the aqueous-phase reaction between NH2OH and SiH2(GeH3)2 forming SiH(GeH3)2(ONH2) and H2 (purely implicit solvation in pure water, undissociated molecules at 1 M) was studied in ωB97M-V/C-PCM//B3LYP-D4 (remark: checked against only a few measurements), where its Gibbs energy of reaction at 25 °C equals -41.8 kJ/mol.
Within ωB97M-V/C-PCM//B3LYP-D4, the aqueous-phase reaction H2O2 + Si(OH)2(NH2)(N(SiH3)2) → Si(OH)2(NH2)(OOH) + SiH3(NHSiH3) (purely implicit solvation in pure water, undissociated molecules at 1 M) (remark: checked against only a few measurements) is found to have a Gibbs energy of reaction at 25 °C of -22.0 kJ/mol.
Within PBE0-D3(BJ)/SMD//B3LYP-D4, H3PO4 + Al(OH)2(AsH2)(H2O) → P(O)(OH)2(OAl(OH)2(H2O)) + AsH3 in water (purely implicit solvation in pure water, undissociated molecules at 1 M) (remark: checked against only a few measurements) is found to have a Gibbs energy of reaction at 25 °C of -113.9 kJ/mol.
the aqueous-phase reaction between SiF2(CH3)(OSiH3) and H2O forming SiF2(OH)(CH3) and SiH3(OH) (purely implicit solvation in pure water, undissociated molecules at 1 M) was studied in ωB97M-V/SMD//B3LYP-D4 (remark: checked against only a few measurements), where its Gibbs energy of reaction at 25 °C equals 4.1 kJ/mol and its electronic energy of reaction equals 17.0 kJ/mol.
[SiF3(BH3)]⁻ + HF → [BH4]⁻ + SiF4 (in water) (purely implicit solvation in pure water, undissociated molecules at 1 M) was studied in LC-ωPBE-D3(BJ)/SMD//B3LYP-D4 (remark: checked against only a few measurements; the continuum hydrates HF too weakly; continuum solvation is poor at so high a charge), where its Gibbs energy of reaction at 25 °C equals -51.6 kJ/mol.
Within LC-ωPBE-D3(BJ)/SMD//B3LYP-D4, the aqueous reaction CH3C(O)OOH + Si(OH)(CH3)(OSiH3)2 → CH3COOH + Si(OH)(OCH3)(OSiH3)2 (undissociated molecules at 1 mol/L in pure water, no explicit solvent) (remark: checked against only a few measurements) is found to have a Gibbs energy of reaction at 25 °C of -325.8 kJ/mol.
Within DLPNO-CCSD(T)/CBS//B3LYP-D4 plus ωB97M-V/SMD solvation, the aqueous reaction Br2 + Cd(OH)(SeH)(H2O)2 → CdBr(OH)(H2O)2 + SeHBr (undissociated molecules at 1 mol/L in pure water, no explicit solvent) (remark: checked against only a few measurements) is found to have a Gibbs energy of reaction at 25 °C of -111.7 kJ/mol.
the aqueous-phase reaction between H2O and Si(OH)3(SiF3) forming SiHF3 and Si(OH)4 (purely implicit solvation in pure water, undissociated molecules at 1 M) was studied in LC-ωPBE-D3(BJ)/SMD//B3LYP-D4 (remark: checked against only a few measurements), where its Gibbs energy of reaction at 25 °C equals -125.0 kJ/mol.
HF(aq) + Ga(OH)2(OGaCl2(H2O))(H2O)(aq) → GaFCl2(H2O)(aq) + Ga(OH)3(H2O)(aq) (purely implicit solvation in pure water, undissociated molecules at 1 M) was studied in DLPNO-CCSD(T)/CBS//B3LYP-D4 plus ωB97M-V/SMD solvation (remark: checked against only a few measurements; the continuum hydrates HF too weakly), where its Gibbs energy of reaction at 25 °C equals 5.3 kJ/mol.
Within DLPNO-CCSD(T)/CBS//B3LYP-D4 plus ωB97M-V/SMD solvation, H3PO4 + Hf(OH)(OSiH3)3 → P(O)(OH)2(OHf(OH)(OSiH3)2) + SiH3(OH) in water (purely implicit solvation in pure water, undissociated molecules at 1 M) (remark: checked against only a few measurements) is found to have a Gibbs energy of reaction at 25 °C of -4.0 kJ/mol.
the aqueous-phase reaction between H2O2 and Hf(OH)3(OHfF3) forming HfF3(OOH) and Hf(OH)4 (purely implicit solvation in pure water, undissociated molecules at 1 M) was studied in r2SCAN-D4/SMD//B3LYP-D4 (remark: checked against only a few measurements), where its Gibbs energy of reaction at 25 °C equals 6.1 kJ/mol.